Computed values

## m-zirconium oxide, La–Cl complex (La(Zr)–Cl(O)), charge +1, spin 1/2, on the O site with 3 Zr at a mean 2.09 Å, about C1 symmetry, nucleus: Zr with 6 O at 2.03 to 2.32 Å and 1 Cl at 2.49 Å, 2.32 Å from the atom with the most spin
hybrid DFT (HSE06) results
remark: this charge is never the stable one; the isotropic part is numerically unsure by about 3 MHz; the isotropic part lacks core polarization
⁹¹Zr isotropic hyperfine coupling constant: 7.67 MHz